DFT results

Within r2SCAN+rVV10, a surface Hf atom (bonded to 6 O, and to Cl of the adsorbate; 1.4 Å below the adsorbate-free surface's top heavy atom) beside intact adsorbed NbCl5 on amorphous HfO₂ with 6.7 OH groups/nm² (surface concentration Γ = 0.84 nm⁻²) (remark: one small patch, and a learned potential made the glass; a bond of the surface opens) is found to have a shortest bond length Hf-O of 2.02 Å, a longest bond length Hf-O of 2.28 Å and a bond length Hf-Cl (to the adsorbate) of 2.63 Å.